DFT-r2SCAN gives BaScF (I4/mmm) an average volume per atom of 31 Å³/atom.